Computed values

Crystal, Symmetry, System, Functional, Remark, Result, experiment
TaTi₂W₄Al, P4/mmm, -, DFT (PBE), -, N(E) within ~0.2 eV of E_F 1.203 states/eV per atom, -
AlBAs₂, Amm2, -, DFT (LDA), -, N(E) within ~0.4 eV of E_F 0.117 states/eV per atom, -
NiAs-type NiBi, P63/mmc, -, DFT (PBEsol), -, unit-cell parameter a 4.105 Å; c 5.169 Å; density ρ 11.78 g/cm³; mean nearest-neighbour distance 2.642 Å; shortest Ni–neighbor distance in the first coordination shell 2.585 Å; largest Ni–ligand distance in the first coordination shell 2.700 Å, "a = 4.07, c = 5.33 Å (anti-NiAs type, 298 K)"
La₂TiScO₆, P4/mmm, -, DFT (PBEsol), -, cell volume per atom 12.5 Å3/atom, -
Bi₂RuAlO₆, P4/mmm, -, DFT (PBEsol), -, N(E) within ~0.2 eV of E_F 0.361 states/eV per atom, -
GeSiO₄, P2, "-1.5% uniaxial strain along [001], other dimensions held", DFT (PBEsol), -, static dielectric constant 5.6, -
Ba4PbHf5O15, P4/mmm, -, MACE-MPA-0 (machine-learned potential), -, formation enthalpy -3.36 eV/atom, -
Cu₃Co, Imm2, -, revTPSS, doubtful: it includes the strain energy of another functional's geometry, formation enthalpy 0.14 eV/atom, -
AlSbO₄, P3₁21, -, DFT (PBE), -, cell volume per atom 16.4 Å3/atom, -
Gd3Au3Sb4, I-43d, -, PBE+U, -, cell volume per atom 25.1 Å3/atom, -
Mo4S3Se5, P3m1, -1.6% biaxial strain in the (0001) plane, PBE+D3(BJ), -, unit-cell parameter a 3.177 Å; c 25.13 Å; density ρ 6.613 g/cm³; mean nearest-neighbour distance 2.455 Å; shortest Mo–neighbor distance in the first coordination shell 2.396 Å; largest Mo–ligand distance in the first coordination shell 2.518 Å, -
V4CN3, Pm-3m, at 7.5 GPa, LDA (VWN), -, N(E) within ~0.2 eV of E_F 0.693 states/eV per atom, -